Calculated properties

When oxygen-vacancy–chlorine complex near the interface of an amorphous SiO2 film on amorphous InGaZnO4 (d_int = 1.2 Å (in a-InGaZnO4, from interface #2)) is calculated with HSE06 (remark: one site in one model; an unsure charge correction; not checked against measurements), the energy required to remove the Cl atom to a free neutral atom at fixed defect charge -1 is 2.83 eV.

We ran HISS on oxygen-vacancy–chlorine complex near the interface of an amorphous HfO2 film on amorphous In2O3 (d_int = 5.4 Å (in a-HfO2, from interface #1)) (remark: one site in one model; a nearby site is lower; a lower state of another sort isn't counted; a lower structure may be missing; not checked against measurements) and found that its E_bind of Cl (isolated-atom reference, positive = stable against loss of the atom), EF at the amorphous In2O3 VBM is 0.75 eV, its Eb(Cl) at EF = midgap of a-In2O3 (vs. free Cl atom, Eb > 0 means bound) is 2.23 eV and its energy gain on capture of a free Cl atom (positive if bound), Fermi level at the a-In2O3 conduction band minimum is 3.71 eV.

We ran HISS on oxygen-vacancy–chlorine complex near the interface of an amorphous Al2O3 film on amorphous InGaZnO4 (d_int = 2.4 Å (in a-InGaZnO4, from interface #1)) (remark: one site in one model; a nearby site is lower; a lower state of another sort isn't counted; a lower structure may be missing; not checked against measurements) and found that its E_bind of Cl (isolated-atom reference, positive = stable against loss of the atom), EF at the amorphous InGaZnO4 VBM is 0.57 eV and its Eb(Cl) at EF = midgap of a-InGaZnO4 (vs. free Cl atom, Eb > 0 means bound) is 2.35 eV.

When an ordinary bond between two Si atoms with extra Cl close to where SiO2 meets the (001) face of silicon (interface model 2) (at a depth of 1.9 Å in the Si from interface 1) is calculated with HSE06 (remark: one site in one model; the defect moves or rebonds away from this site; includes a wider rearrangement of the stack; not checked against measurements), the energy required to remove the Cl atom to a free neutral atom at fixed defect charge +1 is 3.34 eV and the binding energy relative to an isolated Cl atom with the Fermi level at the Si valence band maximum (positive = bound) is 2.00 eV.